Ta2ZrHfSe8 in Cm, vanadium-for-tantalum substitution (site 2 of 2), 1 of 4 replaced
functional: HSE06
density of states within about 0.4 eV of the Fermi level: 0.231 states/eV per atom
spin polarisation near the Fermi level: 1.61 %
net spin moment of the cell: 1.601 μB
largest spin moment on one atom: 1.909 μB

VLaO3 in R-3c
functional: r2SCAN-L
remark: not the ground state
density of states within about 0.4 eV of the Fermi level: 0.473 states/eV per atom
spin polarisation near the Fermi level: 99.82 %
largest spin moment on one atom: 1.769 μB
measured: VLaO3 (phase not stated): ordered moment 1.31 μB (for V, 4.2 K)

TaNbVGe2 in Pmc21
functional: r²SCAN
density of states within about 0.4 eV of the Fermi level: 0.582 states/eV per atom
energy of mixing from TaNb2Ge2 and TaV2Ge2 in the P4/mbm structure: 16.57 meV/atom

rutile-type IrO2, Zr_{Ir}, 1 of 8 replaced
functional: HSE06
density of states within about 0.4 eV of the Fermi level: 0.330 states/eV per atom